First-principles data

Within DD-r²SCAN, N on O's site next to Ta on Hf's site in monoclinic HfO2 (P21/c) (on the O site with 3 Hf neighbours at a mean 2.08 Å, net spin 1 μB at charge +3 and 0 μB at charge +2, in a metastable form at charge +2) (remark: one charge is never the lowest (negative U); the pair isn't bound at some charges; such barriers missed their lab check, and real ones can be far lower) is found to have a height of the crossing point above the initial-state minimum in the configuration coordinate diagram, electron capture at q = +3 of 2.08 eV and a Marcus electron-capture barrier, q = +3 of 1.62 eV.